Computed values

Q: What does r2SCAN ΔSCF give for an In atom (with a share of the trapped electrons; neighbours O at 2.14, 2.24, 2.25 and 2.50 Å; nearest metal Zn at 2.92 Å; 3.23 Å from the defect) at interstitial H (charge -1; as a hydroxyl; nearest metals Zn at 2.4 Å, Zn at 2.5 Å, Zn at 2.5 Å, Ga at 2.5 Å and Zn at 2.9 Å) in In-Ga-Zn oxide (amorphous, 1:1:2 metal atomic ratio) (remark: not checked against measurements; a learned potential made the glass; it may ionize in a larger cell; metals trap two of the electrons, and in HSE06 such forms are almost never as stable as charge +1; without the cell's charged background, about 0.2 eV higher per unit of positive charge)?
A: The core-level In 3d binding-energy shift (relative to its element's mean in the defect-free film) is -1.18 eV.

Q: What does LAK ΔSCF on r2SCAN geometries give for an In atom (with a share of the trapped electrons; neighbours O at 2.09, 2.14, 2.14 and 2.28 Å; nearest metal In at 3.08 Å; 1.81 Å from the defect) at an O vacancy with one H 3.8 Å away (charge -1; as H on metal; the missing O was bonded to 3 In; the metals nearest to the vacant site are In at 1.8 Å, In at 1.9 Å, In at 2.2 Å, In at 3.5 Å and In at 3.5 Å) in amorphous In₂O₃ (a-In₂O₃) (remark: not checked against measurements; a learned potential made the glass; it may ionize in a larger cell; metals trap two of the electrons, and in HSE06 such forms are almost never as stable as charge +1; without the cell's charged background, about 0.2 eV higher per unit of positive charge)?
A: The core-level In 3d binding-energy shift (relative to its element's mean in the defect-free film) is -0.25 eV.

Q: What does r2SCAN ΔSCF give for a complex of beryllium in an interstitial position and indium incorporated on the gallium sublattice in gallium mononitride (charge +2, atom: In with 4 N at 2.09 to 2.21 Å, part of the defect) (remark: such values missed their lab check, which had only other elements)?
A: The core-level In 3d binding-energy shift (relative to In on Ga's site at charge 0) is 1.03 eV, the initial-state part of the In 3d shift (relative to In on Ga's site at charge 0) is 1.01 eV and the final-state (screening) part of the In 3d shift (relative to In on Ga's site at charge 0) is 0.02 eV.

Q: What does r2SCAN ΔSCF give for P on In's site next to S on P's site in zinc-blende InP in F-43m (charge +1, atom: In with 1 S at 2.52 Å and 3 P at 2.53 to 2.55 Å, 2.5 Å from the defect) (remark: such values missed their lab check, which had only other elements; one k-point can split like atoms by about 0.3 eV)?
A: The core-level In 3d binding-energy shift (relative to the perfect crystal) is 0.33 eV, the initial-state part of the In 3d shift (relative to the perfect crystal) is 0.27 eV and the final-state (screening) part of the In 3d shift (relative to the perfect crystal) is 0.06 eV.

Q: What does LAK ΔSCF on r2SCAN geometries give for an In atom (neighbours O at 2.11, 2.13, 2.17, 2.17, 2.21 and 2.24 Å; nearest metal Ga at 2.92 Å) in In-Ga-Zn oxide (amorphous, 2:1:3 metal atomic ratio) (defect-free, quenched sample 3) (remark: not checked against measurements; a learned potential made the glass)?
A: The core-level In 3d binding-energy shift (relative to its element's mean in the defect-free film) is -0.10 eV.

Task: estimate the PBEsol ΔSCF on HSE06 geometries result for an In atom (bonded to 5 O at 2.05 to 2.26 Å; 2.3 Å from the defect's centre; 1.3 Å into the amorphous InGa3Zn2O8 from the interface) at an O vacancy with added 2 F (charge 0; 0.3 Å into the amorphous HfO2 from the interface) in a stack of amorphous InGa₃Zn₂O₈ with an amorphous HfO₂ overlayer (remark: atoms' shifts narrowly missed their lab check; one small model of the interface).
Answer: core-level In 3d binding-energy shift (relative to the mean line inside the amorphous InGa3Zn2O8 without the defect) -0.12 eV, initial-state part of the In 3d shift (relative to the mean line inside the amorphous InGa3Zn2O8 without the defect) -0.12 eV and final-state (screening) part of the In 3d shift (relative to the mean line inside the amorphous InGa3Zn2O8 without the defect) 0.00 eV

Task: estimate the r2SCAN ΔSCF result for an In atom (with a share of the trapped electrons; neighbours O at 2.07, 2.22, 2.50 and 2.51 Å; nearest metal Zn at 2.54 Å; 1.91 Å from the defect) at an O vacancy with one H 2.5 Å away (charge -1; as H on metal; the missing O was bonded to 1 In and 2 Zn; the metals nearest to the vacant site are Zn at 1.2 Å, In at 1.9 Å, Zn at 2.8 Å, Ga at 3.1 Å and Ga at 3.4 Å) in underdense amorphous InGaZnO₄ of density 5.24 g/cm³ (remark: not checked against measurements; a learned potential made the glass; metals trap two of the electrons, and in HSE06 such forms are almost never as stable as charge +1; without the cell's charged background, about 0.2 eV higher per unit of positive charge).
Answer: core-level In 3d binding-energy shift (relative to its element's mean in the defect-free film) -0.33 eV

Q: What does PBEsol ΔSCF on HSE06 geometries give for an In atom (bonded to 4 O at 2.06 to 2.17 Å; 2.6 Å from the defect's centre; 3.0 Å into the amorphous In2O3 from the interface) at an O vacancy with 2 N in place of 2 O beside it (charge +2; 0.6 Å into the amorphous In2O3 from the interface) in a stack of amorphous In₂O₃ with an amorphous HfO₂ overlayer (remark: atoms' shifts narrowly missed their lab check; one small model of the interface; includes a wider rearrangement of the stack)?
A: The core-level In 3d binding-energy shift (relative to the mean line inside the amorphous In2O3 without the defect) is 0.57 eV, the initial-state part of the In 3d shift (relative to the mean line inside the amorphous In2O3 without the defect) is 0.66 eV and the final-state (screening) part of the In 3d shift (relative to the mean line inside the amorphous In2O3 without the defect) is -0.09 eV.

Q: What does r2SCAN ΔSCF give for an In atom (neighbours O at 2.13, 2.13, 2.16, 2.19, 2.25 and 2.29 Å; nearest metal Ga at 3.08 Å) in amorphous In-Ga-O with In:Ga = 2:1 (defect-free, quenched sample 6) (remark: not checked against measurements; a learned potential made the glass)?
A: The core-level In 3d binding-energy shift (relative to its element's mean in the defect-free film) is -0.28 eV.

Q: What does HSE06 ΔSCF on r2SCAN geometries give for an In atom (with a share of the trapped electrons; neighbours O at 2.09, 2.11 and 2.15 Å; nearest metal In at 2.78 Å; 4.36 Å from the defect) at interstitial H (charge -1; as a hydroxyl; nearest metals Zn at 2.2 Å, In at 2.3 Å, In at 2.6 Å, In at 2.8 Å and In at 3.4 Å) in amorphous In-Zn oxide (In:Zn = 5:1) (remark: not checked against measurements; a learned potential made the glass; it may ionize in a larger cell; metals trap two of the electrons, and in HSE06 such forms are almost never as stable as charge +1; without the cell's charged background, about 0.2 eV higher per unit of positive charge)?
A: The core-level In 3d binding-energy shift (relative to its element's mean in the defect-free film) is -0.58 eV.

Q: What does LAK ΔSCF on r2SCAN geometries give for an In atom (neighbours O at 2.07, 2.16, 2.18, 2.20, 2.27 and 2.45 Å; nearest metal In at 3.12 Å) in amorphous In-Zn-O with In:Zn = 2:1 (defect-free, quenched sample 3) (remark: not checked against measurements; a learned potential made the glass)?
A: The core-level In 3d binding-energy shift (relative to its element's mean in the defect-free film) is -0.32 eV.

Task: estimate the HSE06 ΔSCF on r2SCAN geometries result for an In atom (with a share of the trapped electrons; neighbours O at 2.05, 2.16, 2.20, 2.31 and 2.42 Å; nearest metal Zn at 2.98 Å; 2.14 Å from the defect) at an O vacancy with one H 3.4 Å away (charge -1; as H on metal; the missing O was bonded to 1 In, 1 Ga and 2 Zn; the metals nearest to the vacant site are In at 1.4 Å, In at 2.1 Å, In at 2.1 Å, Zn at 3.0 Å and Ga at 3.4 Å) in In-Ga-Zn oxide (amorphous, 4:2:3 metal atomic ratio) (remark: not checked against measurements; a learned potential made the glass; metals trap two of the electrons, and in HSE06 such forms are almost never as stable as charge +1; without the cell's charged background, about 0.2 eV higher per unit of positive charge).
Answer: core-level In 3d binding-energy shift (relative to its element's mean in the defect-free film) -0.52 eV

Task: estimate the LAK ΔSCF on r2SCAN geometries result for an In atom (neighbours O at 2.05, 2.12, 2.14, 2.18 and 2.24 Å; nearest metal Zn at 2.93 Å) in amorphous In-Zn-O with In:Zn = 1:3 (defect-free, quenched sample 6) (remark: not checked against measurements; a learned potential made the glass).
Answer: core-level In 3d binding-energy shift (relative to its element's mean in the defect-free film) -0.04 eV

Task: estimate the LAK ΔSCF on r2SCAN geometries result for an In atom (neighbours O at 2.02, 2.06, 2.07 and 2.08 Å; nearest metal Ga at 3.32 Å) in In-Ga-Zn oxide (amorphous, 1:4:1 metal atomic ratio) (defect-free, quenched sample 6) (remark: not checked against measurements; a learned potential made the glass).
Answer: core-level In 3d binding-energy shift (relative to its element's mean in the defect-free film) 0.21 eV

Q: What does PBEsol ΔSCF on HSE06 geometries give for an In atom (bonded to 4 O at 2.03 to 2.22 Å; 2.9 Å from the defect's centre; 5.7 Å into the amorphous InGaZnO4 from the other interface) at an O vacancy with added Cl (charge +1; 6.4 Å into the amorphous InGaZnO4 from the interface) in a stack of amorphous InGaZnO₄ with an amorphous SiO₂ overlayer (model #2) (remark: atoms' shifts narrowly missed their lab check; one small model of the interface; includes a wider rearrangement of the stack)?
A: The core-level In 3d binding-energy shift (relative to the same atom without the defect) is -0.13 eV, the initial-state part of the In 3d shift (relative to the same atom without the defect) is -0.10 eV and the final-state (screening) part of the In 3d shift (relative to the same atom without the defect) is -0.03 eV.

Task: estimate the r2SCAN ΔSCF result for an In atom (with a share of the trapped electrons; neighbours O at 2.15, 2.18, 2.23, 2.53 and 2.65 Å; nearest metal Zn at 3.13 Å; 1.75 Å from the defect) at an O vacancy (charge 0; the missing O was bonded to 2 In and 2 Zn; nearest metals In at 1.6 Å, In at 1.8 Å, Zn at 2.3 Å, Zn at 2.5 Å and Zn at 3.2 Å) in amorphous In-Ga-Zn oxide (In:Ga:Zn = 3:1:1) (remark: not checked against measurements; a learned potential made the glass; includes a lasting rearrangement of the glass).
Answer: core-level In 3d binding-energy shift (relative to its element's mean in the defect-free film) -0.07 eV

Q: What does HSE06 ΔSCF give for an In atom (bonded to 6 O at 2.15 to 2.41 Å; bonded to the added O; 0.6 Å into the amorphous InGaZn4O7 from the interface) at interstitial O (charge 0; 2.5 Å into the amorphous InGaZn4O7 from the interface) in a stack of amorphous InGaZn₄O₇ with an amorphous Al₂O₃ overlayer (remark: atoms' shifts narrowly missed their lab check; one small model of the interface; includes a wider rearrangement of the stack; atoms move off their sites)?
A: The core-level In 3d binding-energy shift (relative to the same atom without the defect) is -0.09 eV.

Task: estimate the r2SCAN ΔSCF result for a random atom in amorphous In-Ga oxide (In:Ga = 3:1) (defect-free) (remark: not checked against measurements; a learned potential made the glass).
Answer: core-level In 3d binding-energy shift (relative to its element's mean in the defect-free film, mean over 16 sites) 0.02 eV, core-level In 3d binding-energy shift (relative to its element's mean in the defect-free film, lowest of 16 sites) -0.32 eV, core-level In 3d binding-energy shift (relative to its element's mean in the defect-free film, highest of 16 sites) 0.35 eV, scatter (1σ) of the core-level In 3d binding-energy shift (over 16 sites) 0.22 eV, core-level In 3d binding-energy shift (relative to its element's mean in the defect-free film, mean over the 10 sites where it's bonded to 5 O) 0.08 eV and core-level In 3d binding-energy shift (relative to its element's mean in the defect-free film, mean over the 6 sites where it's bonded to 6 O) -0.09 eV

Task: estimate the LAK ΔSCF on r2SCAN geometries result for an In atom (with a share of the trapped electrons; neighbours O at 2.07, 2.17, 2.20 and 2.27 Å; nearest metal In at 2.79 Å; 2.82 Å from the defect) at interstitial H (charge -1; as a hydroxyl; nearest metals Ga at 2.4 Å, In at 2.8 Å, In at 3.0 Å, In at 3.2 Å and Ga at 3.2 Å) in In-Ga-Zn oxide (amorphous, 3:2:1 metal atomic ratio) (remark: not checked against measurements; a learned potential made the glass; it may ionize in a larger cell; metals trap two of the electrons, and in HSE06 such forms are almost never as stable as charge +1; includes a lasting rearrangement of the glass; without the cell's charged background, about 0.2 eV higher per unit of positive charge).
Answer: core-level In 3d binding-energy shift (relative to its element's mean in the defect-free film) -0.55 eV

Q: What does r2SCAN ΔSCF give for an In atom (with a share of the trapped electrons; neighbours O at 2.17, 2.27, 2.27 and 2.40 Å; H at 1.91 Å; nearest metal Ga at 2.82 Å; 1.77 Å from the defect) at an O vacancy holding one H (charge -1; as H on metal; the missing O was bonded to 1 In, 1 Ga and 1 Zn; nearest metals In at 1.8 Å, Zn at 2.1 Å, Ga at 2.3 Å, In at 3.2 Å and In at 3.3 Å) in In-Ga-Zn oxide (amorphous, 2:3:1 metal atomic ratio) (remark: not checked against measurements; a learned potential made the glass; it may ionize in a larger cell; metals trap two of the electrons, and in HSE06 such forms are almost never as stable as charge +1; includes a lasting rearrangement of the glass; without the cell's charged background, about 0.2 eV higher per unit of positive charge)?
A: The core-level In 3d binding-energy shift (relative to its element's mean in the defect-free film) is -0.03 eV.

Q: What does r2SCAN ΔSCF give for an In atom (neighbours O at 2.07, 2.07, 2.10 and 2.19 Å; H at 1.90 Å; nearest metal Ga at 3.29 Å; 1.9 Å from the defect) at an O vacancy holding two H (charge 0; as two H on metals; the missing O was bonded to 3 In and 1 Ga; nearest metals In at 1.9 Å, In at 2.1 Å, Ga at 2.4 Å, In at 2.5 Å and In at 3.9 Å) in amorphous In-Ga-O with In:Ga = 1:1 (remark: not checked against measurements; a learned potential made the glass)?
A: The core-level In 3d binding-energy shift (relative to its element's mean in the defect-free film) is 0.08 eV.

Q: What does r2SCAN ΔSCF give for an In atom (with a share of the trapped electrons; neighbours O at 2.15, 2.20, 2.25 and 2.29 Å; nearest metal In at 2.90 Å; 2.04 Å from the defect) at an O vacancy holding one H (charge -1; as H on metal; the missing O was bonded to 4 In; nearest metals In at 1.6 Å, In at 2.0 Å, In at 2.3 Å, In at 2.7 Å and In at 3.8 Å) in In-Ga-Zn oxide (amorphous, 4:1:1 metal atomic ratio) (remark: not checked against measurements; a learned potential made the glass; it may ionize in a larger cell; metals trap two of the electrons, and in HSE06 such forms are almost never as stable as charge +1; without the cell's charged background, about 0.2 eV higher per unit of positive charge)?
A: The core-level In 3d binding-energy shift (relative to its element's mean in the defect-free film) is -0.23 eV.

Q: What does HSE06 ΔSCF on r2SCAN geometries give for an In atom (with a share of the trapped electrons; neighbours O at 2.08, 2.09 and 2.10 Å; nearest metal Zn at 2.60 Å; 1.22 Å from the defect) at an O vacancy (charge 0; the missing O was bonded to 1 In and 2 Zn; nearest metals In at 1.2 Å, Zn at 1.8 Å, Zn at 1.8 Å, In at 3.4 Å and Zn at 3.5 Å) in amorphous In-Zn oxide (In:Zn = 1:1) (remark: not checked against measurements; a learned potential made the glass)?
A: The core-level In 3d binding-energy shift (relative to its element's mean in the defect-free film) is -0.24 eV.

Task: estimate the r2SCAN ΔSCF result for an In atom (with a share of the trapped electrons; neighbours O at 2.18, 2.24 and 2.33 Å; nearest metal Zn at 3.04 Å; 1.95 Å from the defect) at an O vacancy holding one H (charge -1; as H on metal; the missing O was bonded to 3 In; nearest metals In at 1.9 Å, In at 2.2 Å, In at 2.2 Å, Zn at 3.5 Å and Zn at 3.5 Å) in amorphous In-Ga-Zn oxide (In:Ga:Zn = 3:1:2) (remark: not checked against measurements; a learned potential made the glass; it may ionize in a larger cell; metals trap two of the electrons, and in HSE06 such forms are almost never as stable as charge +1; includes a lasting rearrangement of the glass; without the cell's charged background, about 0.2 eV higher per unit of positive charge).
Answer: core-level In 3d binding-energy shift (relative to its element's mean in the defect-free film) -0.82 eV